Calculated properties

Sn₂Te₃ in #166
functional: Boltzmann equation in r2SCAN+rVV10
remark: without scattering by electrons; metallic, and in good metals electrons carry most of the heat; the lattice part leaves out scattering by electrons, so may be too high
lattice thermal conductivity anisotropy ratio κ_max/κ_min at 300 K (BTE, r2SCAN): 2.94
lowest directional κL at 300 K (r2SCAN+vdW): 0.779 W m-1 K-1
orientation-averaged phonon thermal conductivity at 300 K from r²SCAN Boltzmann transport calculations: 1.79 W m-1 K-1